First-principles data

r2SCAN on r2SCAN+rVV10 geometries predicts that the (100) 180° domain wall in tetragonal PbTi0.833Hf0.167O3 (one random 180-site configuration) (remark: not checked against measurements) has an areal energy density of the domain wall of 163 mJ/m² and an average Peierls-type barrier for one-step motion of a flat domain wall of 65 mJ/m².